* amorphous SiO2 with 4.1 OH per nm², C atom (in a molecule with no bond to the surface; bonded to H, O and C) of intact adsorbed MeCHO, coverage 0.69 per nm²: PBEsol ΔSCF on r2SCAN+rVV10 geometries (remark: not checked against measurements; one small patch, and a learned potential made the glass; the surface is metastable, as it has a lower form; at best metastable, as a reacted form is lower; less sure, as electrons probably drifted into a level that the hole pulls down) core-level C 1s binding-energy shift (relative to C bonded to H, O and C in gaseous MeCHO) 0.26 eV